{"compound": "Sr2ZrTiO6", "space_group": "P4/mmm, tetragonal", "method": "rigid-ion Morse (force field)", "volume [Å³ per atom]": 13.2}
{"compound": "HfTiSi4", "space_group": "Amm2, orthorhombic", "method": "LDA", "density of states within about 0.2 eV of the Fermi level [states/eV per atom]": 0.231}
{"compound": "Mn4CoC2P", "space_group": "I4/mcm, tetragonal", "method": "PBE", "largest spin moment on one atom [μB]": 0.000}
{"compound": "Sb4PO4I", "space_group": "C2/m", "method": "r2SCAN", "volume [Å³ per atom]": 18.9}
{"compound": "PtCu3", "space_group": "Pm-3m", "method": "PBEsol", "volume [Å³ per atom]": 12.4}
{"compound": "ZrPtSe3Te", "system": "isolated sheet, biaxial in-plane strain ε = +1%", "method": "PBEsol", "energy relative to the unstrained cell [meV/atom]": 1.396, "mean in-plane stress, positive in tension [N/m]": 0.705}
{"compound": "Fe3Co2Pd", "space_group": "P-3m1, trigonal", "method": "r2SCAN", "formation energy [eV per atom]": -0.09}
{"compound": "HfTi2S5Se", "space_group": "P3m1, trigonal", "system": "fixed HfZr2S5Se cell", "method": "PBE+D3(BJ)", "remark": "doubtful: the gap is so narrow that the bands may be crossed or inverted", "computed smallest direct gap [eV]": 0.096}
{"compound": "TiMo", "space_group": "Pm-3m, cubic", "system": "fixed WMo cell", "method": "PBE", "mean distance to the nearest neighbour [Å]": 2.748, "mean distance from the Ti site to its 8 nearest neighbours [Å]": 2.748}
{"compound": "Au3In5Sn3Sb", "space_group": "Amm2, orthorhombic", "method": "PBE", "density of states within about 0.4 eV of the Fermi level [states/eV per atom]": 0.421}
{"compound": "Cu3TaAs2I2", "space_group": "Cmm2, orthorhombic", "system": "-1.5% equibiaxial strain in (010)", "method": "PBEsol", "strain normal to the (010) plane [%]": 1.141}
{"compound": "Mg3P2", "space_group": "P-3m1, trigonal", "method": "PET-OMat-S+D3(BJ) (machine-learned potential)", "shear modulus (Hill average) [GPa]": 33.47, "Young's modulus (Hill average) [GPa]": 86.26, "elastic constant C11 [GPa]": 123.9, "elastic constant C12 [GPa]": 54.78, "elastic constant C13 [GPa]": 38.47, "elastic constant C33 [GPa]": 106.2}
{"compound": "Hg2Ge", "space_group": "Fm-3m", "method": "PBEsol", "volume [Å³ per atom]": 23.8}
{"compound": "Al2SeS", "space_group": "P-6m2, hexagonal", "method": "PBE+D3", "volume [Å³ per atom]": 23.3}
{"compound": "Y6ScGaN8", "space_group": "P2/m, monoclinic", "method": "PBE", "electron effective mass [electron masses]": 0.19}
{"compound": "Sc2GaAl", "space_group": "Cmmm", "method": "MACE-MPA-0 (machine-learned potential)", "volume [Å³ per atom]": 19.2}